formula & symmetry & method & result \\
\hline
Co3Ta2Se8 & Pbam & DFT-r2SCAN & number of 3d electrons per cobalt atom in filled states 7.7; occupied Co 3d band centre relative to E$_F$ -1.93 eV; number of 5d electrons per tantalum atom in filled states 3.9; number of 4p electrons per selenium atom in filled states 4.4; occupied Se 4p band centre relative to E$_F$ -3.23 eV \\
Y6MgAg5 & Immm & DFT-r2SCAN & number of 4d electrons per yttrium atom in filled states 2.2; occupied Y 4d band centre relative to E$_F$ -1.76 eV; number of 4d electrons per silver atom in filled states 9.7; occupied Ag 4d band centre relative to E$_F$ -5.21 eV \\
RhGaSn$_3$ & C2/m, No. 12 & DFT-r2SCAN & number of 4d electrons per rhodium atom in filled states 8.5; occupied Rh 4d band centre relative to E$_F$ -2.87 eV; number of 4s electrons per gallium atom in filled states 1.2; occupied Ga 4s band centre relative to E$_F$ -6.08 eV; number of 4p electrons per gallium atom in filled states 1.9; occupied Ga 4p band centre relative to E$_F$ -4.01 eV \\
Rb2BaNpTe4 & P2/m & r²SCAN+rVV10 & number of 4p electrons per rubidium atom in filled states 6.0; occupied Rb 4p band center relative to the valence band maximum -11.00 eV; number of 5p electrons per barium atom in filled states 6.0; occupied Ba 5p band center relative to the valence band maximum -12.60 eV; number of 6d electrons per neptunium atom in filled states 2.2; number of 5f electrons per neptunium atom in filled states 4.0 \\
C$_6$H$_6$N$_4$NiS$_2$ & P2$_1$2$_1$2$_1$, No. 19 & r²SCAN+rVV10 & number of 1s electrons per hydrogen atom in filled states 0.6; occupied H 1s band center relative to the valence band maximum -6.27 eV; number of 3p electrons per sulfur atom in filled states 4.3; occupied S 3p band center relative to the valence band maximum -2.23 eV \\
Cs$_2$TcOF$_5$ & I4mm, No. 107 & DFT-r2SCAN & number of 5p electrons per cesium atom in filled states 6.0; occupied Cs 5p band center relative to the valence band maximum -7.58 eV; number of 4d electrons per technetium atom in filled states 4.4; occupied Tc 4d band center relative to the valence band maximum -5.00 eV; number of 2p electrons per oxygen atom in filled states 4.7; occupied O 2p band center relative to the valence band maximum -3.91 eV \\
PtGeSe & Pca2$_1$, No. 29 & DFT-r2SCAN & number of 4p electrons per selenium atom in filled states 4.4; occupied Se 4p band center relative to the valence band maximum -3.54 eV \\
CsSr2PaO5 & Immm & DFT-r2SCAN & number of 2p electrons per oxygen atom in filled states 5.0; occupied O 2p band center relative to the valence band maximum -1.45 eV \\